Computed values

| compound | symmetry | system | theory | result |
|---|---|---|---|---|
| Ge2 Pt4 Sr3 | C2/m, monoclinic | K on the Sr site (K_Sr) (12-fold site), substitution level 1/9 | hybrid DFT (HSE06) | substitution energy 1.89 eV |
| Pt2PdCu3 | P4/mmm | (110) surface, 7.7 Å film | hybrid DFT (HSE06) | work function 5.14 eV |